r²SCAN run on SrNi2Ir (R-3m), 193Ir nuclear gamma resonance (NGR) spectrum finished: quadrupole splitting (Ir) = 2.18 mm/s, field gradient Vzz (Ir) = 14.2 ×10²¹ V/m², field gradient's asymmetry (Ir) = 0.00
r²SCAN+rVV10 run on FrAuPuSe3 (Cmcm) finished: computed band gap with spin-orbit coupling = 0.15 eV
r²SCAN with HSE06 band edges run on Ba2SrTeO6 (R-3), oxygen self-interstitial finished: classical barrier to nonradiative capture (hole capture at charge -2) = 1.19 eV
r²SCAN with spin–orbit coupling run on MnRhIrPt (Pmmm) finished: orbital moments (spins along b, Mn) = 0.039 μB, orbital moments (spins along a, Mn) = 0.038 μB
r²SCAN run on AgHgBr4 (C2/m) finished: Curie Weiss temperature = -25 K
HSE06 with spin–orbit coupling run on BaSr3Bi2O (I4mm) finished: undoped Seebeck coefficient (300 K) = 73 μV/K
r²SCAN with spin–orbit coupling run on SrCrO3 (P4/mbm) finished: orbital moments (spins along c, Cr) = -0.033 μB, orbital moments (spins along b, Cr) = -0.023 μB
r²SCAN run on CaIr3B2 (P6/mmm) finished: field gradient Vzz (Ir) = 7.02 ×10²¹ V/m², field gradient's asymmetry (Ir) = 0.39
r²SCAN with HSE06 band edges run on yttrium scandate (Ibca), scandium self-interstitial, at the allowed chemical potentials that minimize its formation energy finished: formation energy with Fermi level at valence band top (charge +1) = -1.17 eV
r²SCAN+rVV10 shifted to the HSE06 gap run on CsSnH (P2_1/m) finished: direct absorption at 589 nm = 20 per μm
r²SCAN with spin–orbit coupling run on Sc3MnB7 (Cmcm) finished: magnetic anisotropy constant = 0.0050 MJ/m³, magnetic anisotropy energy = 0.0034 meV per magnetic atom
r²SCAN run on Ca3Pt2Al2 (Pbcm) finished: field gradient Vzz (Pt) = 30.1 ×10²¹ V/m², field gradient's asymmetry (Pt) = 0.65
r²SCAN+rVV10 run on amorphous Se58Sb20S17Ge5 finished: mean coordination = 2.330
r²SCAN run on film of Nb3Zr on SiO2 (remark: a learned potential made the glass; the effective work function missed its lab check) finished: unrelaxed work of separation = 2.183 J/m²
r²SCAN+rVV10 run on LaFe (R-3m) finished: bulk over shear modulus = 2.44, transverse sound speed = 1.25 km/s, mean sound speed = 1.40 km/s, Debye temperature = 143 K
r²SCAN with spin–orbit coupling run on YTe2 (P4/nmm), valence-band holes (remark: The undoped crystal's own electrons and holes change the coefficient by 10 μV/K or more up to 10²⁰ per cm³ at 300 K, up to 10²¹ at 600 K and up to 10²¹ at 900 K, and the second set's often at heavier doping and lower temperature too. Those values hang on the overlap, and on giving electrons and holes the same relaxation time. r2SCAN can close a real gap) finished: Seebeck coefficient at 600 K (doping 1e+18 per cm³) = 2 μV/K, Seebeck coefficient at 600 K (doping 1e+19 per cm³) = 2 μV/K
r²SCAN run on Al0.867Co0.133P (F-43m), random alloy finished: mixing energy = 69.6 meV/atom, interaction parameter = 1.205 eV per shared site, net spin moment = 0.10 μB/atom, volume above Vegard's law = 1.4 %
r²SCAN run on PtAu3 (R-3m) finished: width of hyperbolic range = 0.00 eV
r²SCAN run on CaMnNiP2 (I-4m2) finished: Curie Weiss temperature = 354 K
r²SCAN with spin–orbit coupling run on SrSn3Se4 (Pm) (remark: The undoped crystal's own electrons and holes change the coefficient by 10 μV/K or more up to 10¹⁸ per cm³ at 900 K, and the second set's often at heavier doping and lower temperature too. Those values hang on the gap, and on giving electrons and holes the same relaxation time. r2SCAN usually makes a gap too narrow. HSE06 gives these bands a gap of 0.83 eV) finished: undoped Seebeck coefficient (third, 300 K) = -1082 μV/K
r²SCAN run on Sr2Pd6AuGe (C2/m) finished: quadrupole coupling size (Au) = 438 MHz, highest NQR line (Au) = 221 MHz
r²SCAN with spin–orbit coupling run on Ca2Mn2N3 (C2/m) finished: magnetic anisotropy constant = 0.073 MJ/m³, magnetic anisotropy energy = 0.021 meV per magnetic atom
r²SCAN run on SrPt4B4 (I4/m) finished: field gradient Vzz (Pt) = -12.8 ×10²¹ V/m², field gradient's asymmetry (Pt) = 0.13
r²SCAN run on HfZrIr4Zn2 (P4/mmm), 193Ir nuclear gamma resonance (NGR) spectrum finished: quadrupole splitting (Ir) = 0.16 mm/s, field gradient Vzz (Ir) = 0.96 ×10²¹ V/m², field gradient's asymmetry (Ir) = 0.70
r²SCAN+rVV10 run on ordered GeTe0.5Se0.5 (Pm) finished: rms displacement along one axis at 298 K (Ge) = 0.119 Å, rms displacement along one axis at 298 K (Te) = 0.100 Å, rms displacement along one axis at 298 K (Se) = 0.119 Å
r²SCAN with spin–orbit coupling run on Zr6MnAl2 (P-62m) finished: magnetic anisotropy constant = 0.044 MJ/m³, magnetic anisotropy energy = 0.052 meV per magnetic atom
r²SCAN+rVV10 with HSE06 band edges run on antiperovskite Sr3BiN (110) with a half-Heusler ZrCoBi (110) overlayer (remark: this method missed its lab check) finished: valence offset (film less substrate) = -0.52 eV, conduction offset (film less substrate) = 0.15 eV
r²SCAN run on Y2AuZn4Al3 (P-4m2) finished: field gradient Vzz (Au) = -7.24 ×10²¹ V/m², field gradient's asymmetry (Au) = 0.00, quadrupole coupling size (Au) = 95.7 MHz, highest NQR line (Au) = 47.9 MHz
r²SCAN run on Ti4CuAuN2 (P-6m2) finished: bulk over shear modulus = 2.20
r²SCAN run on CaLaNiAu (Amm2), 197Au Mössbauer spectrum finished: quadrupole splitting (Au) = 1.40 mm/s, field gradient Vzz (Au) = 12.4 ×10²¹ V/m², field gradient's asymmetry (Au) = 0.62
r²SCAN with HSE06 band edges run on Ag2CdO4 (I4_1/a), oxygen self-interstitial, at the chemical potentials of the host's decomposition phases finished: formation energy with Fermi level at valence band top (charge +1) = 0.86 eV
HSE06 run on Yb2CuWO6 (C2/m) finished: sizes of the largest moments within atomic spheres (Yb) = 0.54 μB